DFT results

crystal; symmetry; method; result
In1 Pd2 Pt8; C2/m; DFT (r2SCAN); "average Bader volume of Pd 14.0 Å³; average Bader volume of Pt 16.3 Å³; average Bader volume of In 12.3 Å³"
Bi2 Sb1 Sn4; R-3m; r2SCAN+rVV10; "average Bader volume of Sn 27.8 Å³; average Bader volume of Bi 33.8 Å³; average Bader volume of Sb 32.5 Å³"
As3 La2 Sr1; P-3m1; r2SCAN+rVV10; "average Bader volume of Sr 20.1 Å³; average Bader volume of La 23.1 Å³; average Bader volume of As 38.1 Å³"
Br7 Rb3 Sn1; Cm; r2SCAN+rVV10; "average Bader volume of Rb 29.7 Å³; average Bader volume of Sn 14.7 Å³; average Bader volume of Br 39.9 Å³"
Mg1 Sc1 Zr2; P4/mmm; DFT (r2SCAN); "average Bader volume of Sc 14.2 Å³; average Bader volume of Mg 9.5 Å³; average Bader volume of Zr 34.1 Å³"
Gd2Cl3; C2/m; r2SCAN+rVV10; "average Bader volume of Gd 23.8 Å³; average Bader volume of Cl 28.3 Å³"
Fe1 Nb1 Pt1 Rh1; Pmmm; DFT (r2SCAN); "average Bader volume of Nb 12.3 Å³; average Bader volume of Fe 11.2 Å³; average Bader volume of Rh 16.0 Å³; average Bader volume of Pt 18.6 Å³"
Hg1 Se8 Sn4; R-3m; r2SCAN+rVV10; "average Bader volume of Hg 22.2 Å³; average Bader volume of Sn 17.8 Å³; average Bader volume of Se 31.7 Å³"